methylated amorphous SiO2 (a model of SiOCH), with 2.8 Si-CH3 and 1.4 OH per nm², (tert-butylimido)tris(dimethylamido)tantalum adsorbed, 1.45 nm² cell
functional: r2SCAN+rVV10
remark: one patch of a glass that a learned potential made; the slab may have a lower form
minimum interatomic distance between Ta of the adsorbed molecule and O of the substrate surface: 2.17 Å
minimum interatomic distance between N of the adsorbed molecule and Si of the substrate surface: 1.96 Å
max. Δd/d$_0$ of the molecule's Ta-N bonds on adsorption: 15 %
Bader charge of the adsorbate: 0.03 e